Formula	Case	Theory	Remark	Transition level above valence band of amorphous HfO2 (+6/+5) [eV]
an O vacancy with added S near the interface of amorphous HfO2 on amorphous SiO2	1.2 Å into the amorphous HfO2 from interface 1	HISS	one site in one model; a metastable level in HSE06; the passivant doesn't stay bonded at the defect; the defect moves or rebonds away from this site; includes a wider rearrangement of the stack; an unsure charge correction; the same calculation in HSE06 missed its lab check	3.05